| Crystal | System | Functional | Remark | Result |
|---|---|---|---|---|
| W(NtBu)2(NMe2)2 adsorbed on β-Si3N4(0001) with 6.0 F and 6.0 NH per nm² | coverage 0.67 per nm², intact | rev-vdW-DF2//r2SCAN+rVV10 | not checked against measurements | adsorption energy (negative if bound) -0.63 eV |
| bare TiN(100) vs. amorphous SiO2 (4.1 OH nm⁻²) | initial uptake of bis(tert-butylimido)bis(dimethylamido)molybdenum after the inhibitor aniline (100 Pa; a full layer wherever it stays), precursor pressure of 10 Pa | transition-state theory on rev-vdW-DF2//r2SCAN+rVV10 (no better than guessing on published processes) | this method missed its lab check on sticking probabilities; first steps on ideal surfaces, not a film's selectivity; one patch of a glass that a learned potential made; the slab has a lower form; this approach missed its lab check on selectivity; uptake on SiO2 may be too high; uptake on TiN(100) may be too low | log10 of the uptake rate on TiN(100) over that on SiO2 (150 °C) -73.1; log10 of the uptake rate on TiN(100) over that on SiO2 (250 °C) -61.2; log10 of the uptake rate on TiN(100) over that on SiO2 (350 °C) -53.2 |
| Ir(111) with one fcc-bound O atom per four top-layer Ir atoms (2×2 periodicity) | N atom (in C10H28N5Ta; bonded to 2 C and Ta; N-C 1.45 to 1.46 Å, N-Ta 2.01 Å; one of 3 alike) of reacted Ta(NMe2)5 (split into C10H28N5Ta (on Ir and O) and 2 × H (on Ir)), adsorbate coverage of 0.98 per nm² | r2SCAN ΔSCF on r2SCAN+rVV10 geometries | not checked against measurements; other products may be lower | core-level N 1s binding-energy shift (relative to N bonded to 2 C and Ta in gaseous Ta(NMe2)5, the mean over its unlike such atoms, after adding the adsorbate-free surface's work function) 0.61 eV; initial-state part of the N 1s shift (relative to N bonded to 2 C and Ta in gaseous Ta(NMe2)5, the mean over its unlike such atoms, after adding the adsorbate-free surface's work function) 2.11 eV; final-state (screening) part of the N 1s shift (relative to N bonded to 2 C and Ta in gaseous Ta(NMe2)5, the mean over its unlike such atoms, after adding the adsorbate-free surface's work function) -1.50 eV |
| elementary step C2H6* → 2CH3* on the Rh(211) surface | - | harmonic transition-state theory on RPBE//rev-vdW-DF2 | the reactant is unbound in this method, so this means little | log10 of the forward rate constant in s⁻¹ (200 °C) -4.5; log10 of the forward rate constant in s⁻¹ (300 °C) -1.6; log10 of the forward rate constant in s⁻¹ (400 °C) 0.5 |
| fluorinated (10-10)-oriented wurtzite ZnO, fluorine areal density 11.9×10¹⁴ cm⁻² | ligand transfer F* + Zn(CH3)2 → CH3* + ZnF(CH3), which hands CH3 to a top Zn atom (originally bonded to 4 F and 1 O), 1.34 nm^2 surface supercell | r2SCAN+rVV10 | not checked against measurements; the surface is metastable, as it has a lower form | adsorption energy before reaction (negative if bound) -0.61 eV; reaction energy (from the separated reactants to the separated products, in the surface's lowest form found) 0.28 eV |
| Al at the Σ13 (510)[001] symmetric tilt grain boundary in fcc Cu | substituting for Cu, 1.02 solute atoms per nm² | r2SCAN + Landauer transport | this method missed its lab check on pure metals' clean boundaries; may not be converged | specific resistance added to the clean boundary's 0.002 fΩ m²; specific resistance 0.114 fΩ m²; mean electron reflection probability 11.4 %; Landauer conductance per area 1.001 ×10¹⁵ S/m² |
| the reaction cyclo[C(CC)CHCHCHCHCH]* → cyclo[C(CC)CCHCHCHCH]* + H* on Mo(111) | - | optB88-vdW//rev-vdW-DF2 | not checked against measurements | reaction energy (each species adsorbed separately) -0.25 eV |
| gas-phase reaction Rh(CH2CHCH2)3 → Rh(CH2CHCH2)2 + CH2CHCH2 | - | r2SCAN-D4//PBE0-D3(BJ) | not checked against measurements | reaction enthalpy at 298 K 208.7 kJ/mol |
| gas-phase dissociation NbF5(AsH3)⁺ (in loosely held pieces) → NbF5⁺ + AsH3 | - | ωB97M-V//ωB97X-D3(BJ) | not checked against measurements | dissociation energy at 0 K 4.03 eV |
| wurtzite ZnO co-doped with Li (16.7% of cation sites) and In (16.7% of cation sites) | zero pressure, one Zn32Li8In8O48 SQS, single-domain state | r2SCAN | not checked against measurements | piezoelectric constant e33 2.08 C/m²; piezoelectric constant e31 -0.73 C/m²; piezoelectric constant e15 -0.52 C/m²; piezoelectric constant e31,f of a clamped film -2.21 C/m² |
| dried a-SiO2 slab with a free OH coverage of 1.4 nm⁻² and strained Si exposed at the surface | C atom (in C2H3O2; bonded to 3 H and C) of reacted acetic acid (split into C2H3O2 (on Si) and H (on O)), adsorbate coverage of 0.69 per nm² | r2SCAN ΔSCF on r2SCAN+rVV10 geometries | its lab check passed, but had no case like this; one small patch, and a learned potential made the glass; the surface is metastable, as it has a lower form; other products may be lower | core-level C 1s binding energy (from the vacuum level of the adsorbate-free surface, calibrated to one measured line) 291.59 eV |
| an isolated pair of neutral Mg and Te atoms | lowest electronic state found, positive if the Te end is positive | scalar-relativistic r2SCAN | the basis may hold a barely bound electron too tightly | dipole moment (0.4 Å apart) 0.00 D |
| the reaction B2* → 2 B* on Co/Si-terminated CoSi(100) | - | rev-vdW-DF2 | the saddle has no imaginary mode on a rigid slab; a lower path, on which other bonds change too, may exist; the barrier may be far too high, as the path may not begin at the reactant's lowest pose | B-B distance in the transition state (breaking bond) 2.52 Å; net Bader charge on the adsorbate in the transition state -1.28 e; zero-point correction to the forward barrier -0.06 eV |
| amorphous In-Ga-Zn-O (In:Ga:Zn = 1:1:2) | O atom (bonded to 1 In, 1 Ga and 2 Zn; 3.90 Å from the defect) at interstitial H (charge +1; as a hydroxyl; nearest metals Zn at 2.4 Å, Zn at 2.6 Å, Zn at 2.9 Å, In at 2.9 Å and In at 3.4 Å) | r2SCAN | not checked against measurements; a learned potential made the glass; without the cell's charged background, about 0.2 eV higher per unit of positive charge; with the core hole its sign may differ | initial-state O 1s binding-energy shift (relative to its element's mean in the defect-free film) 0.90 eV; initial-state O 1s binding-energy shift (relative to the same atom without the defect) 0.10 eV |
| a-HfSiO4 | one He atom, TS at one cell's bottleneck, 2 Hf/3 Si/5 O ring, center 2.28 Å from nearest undisplaced glass atom, min. contact He–O 2.39 Å | r2SCAN+rVV10 | a learned potential made the glass | Bader charge of He -0.02 e; largest displacement of an atom of the glass 0.12 Å; strain energy of the glass 0.03 eV |
| the aqueous equilibrium [TaO(OH)3(H2O)2] + C3H6O3 ⇌ [Ta(C3H4O3)(OH)3(H2O)] + 2 H2O | ligand, in any protonation state: L-lactate | LC-ωPBE-D3(BJ)/SMD//B3LYP-D4 with no outer waters | not checked against measurements, and ωB97M-V/SMD's mean absolute error on binding constants is 8.1 log units | log10 of the equilibrium constant at 25 °C 10.9 |